crystal	system	functional	remark	IR intensity per cell summed over both in-plane directions [km/mol]
α-cristobalite SiO2(101) with 4.9 single silanols per nm²	band of the bend of HfH bonded to four O (one mode per cell) at the reacting site after the step O-Hf(OMe)3* → O-HfH(OMe)2* + H2C=O (earlier: Hf(OMe)4 monomer binds at O-H and loses OMe as MeOH), 1.6 nm² cell	DFT-PBEsol	not checked against measurements; another conformer than in r2SCAN+rVV10; the product may have lower forms; rough, from few k-points	54